Simulation summary

According to DFT-PBEsol, MgZn₃SSe₃ (space group Cm, #8) has a formation energy per atom of -0.84 eV atom⁻¹.

At the DFT (r2SCAN) level, PbSi₃C₂Ge₂ (space group Fmm2, #42) shows a calculated energy band gap of 0.00 eV.

According to r2SCAN+rVV10, VGe₂ (vanadium digermanide) (space group P6₂22, #180) has a volume of 14.3 Å³ per atom.

According to hybrid DFT (HSE06), a neutral Sn vacancy (next to 5 S and 1 Te) in a sheet of Sn2S3Te (36-atom cell, from the pure elements) (remark: doubtful: it includes the strain energy of another functional's geometry) has a defect formation enthalpy ΔHf of 2.27 eV.

According to HISS, Hf₄Ti₃C₂N₅ (space group R3m, #160) has an electronic DOS in a window of about ±0.4 eV centered on the Fermi energy of 0.229 states/eV per atom.

At the LC-ωPBE level, Mg₄N₂HF (space group Imma, #74) (remark: doubtful: it includes the strain energy of another functional's geometry) shows a mixing enthalpy with respect to Fd3̄m Mg₂NF and Fd3̄m Mg₂NH of 3.566 meV atom⁻¹.

According to DFT (r2SCAN), an Auᵢ⁰ center in Sr₂MgAu₄Si₃ (space group P4̄m2, #115) (40-atom supercell, elemental reference states) (remark: doubtful: it includes the strain energy of another functional's geometry) has a defect formation enthalpy ΔHf of 1.84 eV.

At the PET-OMAD-S+D3(BJ) (machine-learned potential) level, In₄P₃As (space group I2₁2₁2₁, #24) shows an incompressibility of 66 GPa.

At the DFT (LDA) level, the Y₄Ga₂N(001) surface (space group I4/mmm, #139) (t_film = 22.3 Å) (remark: doubtful: it includes the strain energy of another functional's geometry) shows a surface energy γ of 0.82 J/m^2.

According to DFT-PBEsol, a H_O center in CaSc₂O₄ (calcium scandate) (space group I4₁/amd, #141) (on 1 of 16 sublattice sites) has a calculated largest spacing between adjacent energy levels near the Fermi level of 3.837 eV and a calculated E_gap (HOMO-LUMO) of 0.000 eV.

At the DFT (r2SCAN) level, a neutral Co vacancy in Rh3CoGa4 (space group P4/mmm) (32-atom cell) shows an electronic DOS in a window of about ±0.4 eV centered on the Fermi energy of 0.314 states/eV per atom, a spin polarisation near the Fermi level of 13.99 %, a net spin magnetization integrated over the cell of 2.539 μB and a largest atomic spin magnetic moment of 1.181 μB.

According to DFT-PBEsol, Sc₄Pd₄SnPb (space group P4/m, #83) has an incompressibility of 110 GPa.

According to BEEF-vdW, the Al₄P₂AsSb(112̄0) surface (space group P3m1, #156) (t_film = 6.0 Å) has an ionisation energy of 5.43 eV.

At the r2SCAN0 level, a Si_Ga center (site 5 of 6) in Ga₆TeSe₂S₃ (space group P3m1, #156) (dopant: Si, 5.56%) shows a calculated largest spacing between adjacent energy levels near the Fermi level of 1.655 eV and a calculated E_gap (HOMO-LUMO) of 0.000 eV.

At the r2SCAN+rVV10 level, a Ti_Mn center in V₆MnIn (space group Pm3̄, #200) (on 1 of 4 sublattice sites) shows an electronic DOS in a window of about ±0.4 eV centered on the Fermi energy of 1.032 states/eV per atom.

At the r2SCAN+D3(BJ)-ATM level, a Nb_Te⁰ center in Nb₂Te (space group P4/nmm, #129) (24-atom supercell) shows an electronic DOS in a window of about ±0.4 eV centered on the Fermi energy of 0.633 states/eV per atom.

According to HISS, the (101) surface of NbV4Pt5 (space group P4/mmm) (10.7 Å film) (remark: doubtful: the cells may differ in a second way, such as a distortion that only some of them made, so their differences needn't come from the stated change) has an electronic DOS in a window of about ±0.2 eV centered on the Fermi energy of 0.492 states/eV per atom.

According to DFT (r2SCAN), the (100) surface of Co2PdSi2 (space group P4/mbm) (9.9 Å film) (remark: doubtful: the cells may be in different spin or electronic states, so their differences needn't come from the stated change) has an electronic DOS in a window of about ±0.2 eV centered on the Fermi energy of 0.650 states/eV per atom.

According to DFT (r2SCAN), a Co_Ru center (site 4 of 5) in Ru₄Ir (space group P6̄m2, #187) (dopant: Co, 12.5%) has a lattice parameter a of 2.704 Å, a cell parameter along the c axis of 21.28 Å, a mean dopant–neighbour distance over the 12 closest atoms of 2.633 Å and a relative change in volume per atom of -1.615 %.

At the DFT-PBEsol level, EuFe₂Si₂ (space group I4/mmm, #139) (remark: doubtful) shows a lattice parameter a of 3.925 Å, a cell parameter along the c axis of 9.770 Å, a ρ of 7.057 g cm⁻³, a mean distance to the closest neighbouring atom of 2.420 Å and a shortest interatomic distance of 2.256 Å.

At the r2SCAN+SOC level, a Hf_Y center (14-fold site) in Y₄RuPt₃ (space group P4/mmm, #123) (on 1 of 16 sublattice sites) (remark: doubtful: it includes the strain energy of another functional's geometry) shows an energy of substitution of -0.17 eV.

According to HLE17, Sb substituting for Te in Ca2TeCl2 (space group P-3m1) (1 in 6) has a largest atomic spin magnetic moment of 0.288 μB.

According to r2SCAN-L, an Al_Mg⁰ center in MgNi₂Al (space group Fm3̄m, #225) (32-atom supercell) has an electronic DOS in a window of about ±0.4 eV centered on the Fermi energy of 0.552 states/eV per atom.

According to r2SCAN+D3(BJ), a sheet of BSe (space group R3m) (4 layers) has a cleavage energy of 0.31 J/m^2.